{"compound": "NaRhF6", "space_group": "Fm-3m", "system": "(001) facet, d_slab = 12.5 Å", "method": "r²SCAN", "mean NN distance [Å]": 1.905, "z_max − z_min of the slab's atomic positions [Å]": 12.08, "shortest interatomic distance [Å]": 1.817}
{"compound": "MnAl12", "space_group": "Im-3", "system": "Si atom occupying a Mn lattice site (SiMn), site fraction 1/4", "method": "r²SCAN", "unit-cell parameter a [Å]": 7.447, "average distance from the dopant site to its 12 nearest neighbors [Å]": 2.749, "relative variation of the volume per atom [%]": 1.316}